DFT results

LAK on r2SCAN geometries gives an O atom (bonded to 1 In, 1 Ga and 2 Zn; 2.87 Å from the defect) at an O vacancy (charge +2; the missing O was bonded to 2 In and 2 Zn; nearest metals In at 2.4 Å, Zn at 2.4 Å, Zn at 2.5 Å, In at 2.7 Å and Ga at 3.4 Å) in a-InGaZnO4 (low density, 5.24 g/cc) (remark: such values missed their lab check; a learned potential made the glass) a C_Q(¹⁷O) of 2.84 MHz.
RPBE//rev-vdW-DF2 predicts that the cleavage reaction N2H4(a) → 2 NH2(a) on the NH-covered Ru(0001) facet (5.9 NH per square nanometre) (surface cell area 1.02 nm²) (remark: the layer rearranges into a lower form than its reference) has a reverse barrier referenced to the products adsorbed separately of 1.97 eV.
HSE06-D3(BJ)//r2SCAN+rVV10 gives the reaction O-AlCl2* + H2O + H2O → O-AlCl(OH)* + HCl + H2O (co-reactant's ligand exchange; following O-H* + AlCl3 → O-AlCl2* + HCl; the grafted Al is bonded to one O and one OH of the surface) on α-cristobalite SiO2(101) with 4.9 single silanols per nm² (1.63 nm² cell) (remark: not checked against measurements) a co-adsorption energy of the two molecules in the initial state, with negative values meaning binding of -1.63 eV, a reaction energy after desorption of the gaseous product, relative to the separated reactants of 0.19 eV, an energy of reaction from isolated reactants to adsorbed products, before any product desorbs of -0.63 eV and a total desorption energy of the two gaseous products of 0.82 eV.
r2SCAN predicts that interstitial Hf in monoclinic hafnium oxide (total spin moment of 1 μB in the +1 charge state and 0 μB in the 0 charge state, with a metastable structure in the 0 charge state) (remark: one vibration describes it poorly; such values missed their lab check) has a Huang–Rhys factor in charge state +1, starting from the geometry of charge state 0 of 34, an effective phonon frequency ħΩ for charge state +1 in the +1/0 configuration coordinate diagram of 16 meV, a Huang–Rhys factor in charge state 0, starting from the geometry of charge state +1 of 32 and an effective phonon frequency ħΩ for charge state 0 in the +1/0 configuration coordinate diagram of 15 meV.